First-principles data

1. Fe2CoNi (R3m, #160): GGA-PBE total magnetic moment per atom 1.8 μ_B/atom
2. MnFe2Pt4Ni5 (Pmm2, #25): SevenNet-l3i5 (machine-learned potential) incompressibility 176 GPa
3. AsSbSTe2 (R3m, #160), under an applied pressure of 2 GPa: HSE06@PBE (remark: doubtful: the step to a band edge, which was taken from another method's bands, may not hold here) theoretical E_gap 0.2 eV
4. TaRuCoAl (P4mm, #99), under an applied pressure of 4 GPa: MACE-MPA-0 (machine-learned potential) (remark: without LO-TO splitting) ω_max(Γ) 352 cm-1
5. Li6TeO6 (R-3), +3.6% biaxial strain in the (0001) plane, other dimensions held: GLLB-SC average electron effective mass 0.84 m_0
6. In2AsSb (P3m1, #156): GGA-PBEsol volume 31 Å³ per atom
7. Sr2ZrSnO6 (I4/m, #87), -2% equibiaxial strain in (110): PET-OMat-S (machine-learned potential) volume 14 Å³ per atom
8. Te2MoO9 (Cmmm, #65): PW91 formation energy -1.2 eV atom⁻¹
9. In2TeSe, freestanding sheet, biaxially strained in plane by +2%: GGA-PBEsol theoretical minimum vertical band gap 1.357 eV
10. TaSi2C3 (P3m1, #156): PET-OMat-S (machine-learned potential) volume 12 Å³ per atom
11. Ga2AlAs3 (Imm2), +1.6% biaxial strain in the (001) plane: PET-OMat-S (machine-learned potential) (remark: without LO-TO splitting) ω_max(Γ) 336 cm-1
12. InGa5P6 (Cm, #8): PET-OMat-S+D3(BJ) (machine-learned potential) (remark: without LO-TO splitting) ω_max(Γ) 383 cm-1